HSE06 + transition-state theory with r2SCAN prefactors gives interstitial H in amorphous InGaZnO4 (cooled at 270 K/ps) (168-atom sample no. 5) (remark: a learned potential made the glass; the activation energy is too high, to judge by measurements; the highest saddle's energy is only estimated) an Ea of defect diffusion in charge state +1, 100–400 °C of 0.99 eV and a log10 of the diffusion pre-exponential factor D0 in cm²/s, charge state +1, 100 to 400 °C of -1.6.